Calculated properties

Task: estimate the r2SCAN+U result for trigonal FePO4.
Answer: electrons per atom (filled shells, Fe 3d) 5.7, band centre from the valence band top (filled shells, Fe 3d) -5.32 eV, electrons per atom (filled shells, P 3p) 1.0, band centre from the valence band top (filled shells, P 3p) -5.07 eV, electrons per atom (filled shells, O 2p) 5.1 and band centre from the valence band top (filled shells, O 2p) -2.83 eV

Task: estimate the r2SCAN result for KLiCeO3 (space group P21/m).
Answer: electrons per atom (filled shells, O 2p) 4.9 and band centre from the valence band top (filled shells, O 2p) -1.12 eV

Task: estimate the r2SCAN result for rhombohedral GaY8Se4S3 (space group R-3m, rhombohedral).
Answer: electrons per atom (filled shells, Y 4d) 2.1, electrons per atom (filled shells, Ga 4s) 1.1, band centre from the Fermi level (filled shells, Ga 4s) -6.39 eV, electrons per atom (filled shells, Ga 4p) 2.6, band centre from the Fermi level (filled shells, Ga 4p) -1.43 eV and electrons per atom (filled shells, Se 4p) 4.7

Task: estimate the r2SCAN result for trigonal Mo2GaCsO8 (space group P-3m1, trigonal).
Answer: electrons per atom (filled shells, Cs 5p) 6.0, band centre from the valence band top (filled shells, Cs 5p) -5.41 eV, electrons per atom (filled shells, Ga 4s) 0.4, band centre from the valence band top (filled shells, Ga 4s) -6.25 eV, electrons per atom (filled shells, Ga 4p) 0.7 and band centre from the valence band top (filled shells, Ga 4p) -4.23 eV

Task: estimate the r2SCAN+U result for La3Al2VO9 (space group C2/m).
Answer: electrons per atom (filled shells, V 3d) 3.1, band centre from the valence band top (filled shells, V 3d) -2.62 eV, electrons per atom (filled shells, O 2p) 5.0 and band centre from the valence band top (filled shells, O 2p) -4.27 eV

Task: estimate the r2SCAN+U result for tetragonal Cu3SmPb2Sr2O8 (space group P4/mmm, tetragonal).
Answer: electrons per atom (filled shells, Cu 3d) 9.3, band centre from the valence band top (filled shells, Cu 3d) -3.57 eV, electrons per atom (filled shells, O 2p) 5.1 and band centre from the valence band top (filled shells, O 2p) -2.83 eV

Task: estimate the r2SCAN result for Ca6Sn2Ge (space group P-62m).
Answer: electrons per atom (filled shells, Sn 5s) 1.7, band centre from the valence band top (filled shells, Sn 5s) -6.99 eV, electrons per atom (filled shells, Sn 5p) 4.5, band centre from the valence band top (filled shells, Sn 5p) -1.47 eV, electrons per atom (filled shells, Ge 4s) 1.7 and band centre from the valence band top (filled shells, Ge 4s) -8.16 eV

Task: estimate the r2SCAN+U result for tetragonal SnFeMg30O32 (space group P4/mmm, tetragonal).
Answer: electrons per atom (filled shells, Fe 3d) 6.2, band centre from the valence band top (filled shells, Fe 3d) -4.36 eV, electrons per atom (filled shells, Sn 5s) 1.7, band centre from the valence band top (filled shells, Sn 5s) -4.84 eV, electrons per atom (filled shells, Sn 5p) 1.1 and band centre from the valence band top (filled shells, Sn 5p) -6.83 eV